r2SCAN+rVV10 predicts that chalcopyrite magnesium silicon arsenide has a max. principal κ_L (300 K, BTE, r2SCAN) of 19.88 W/m-K and a gain in phonon thermal conductivity at 300 K on removing isotope scattering (r2SCAN with a dispersion correction) of 1.12 %.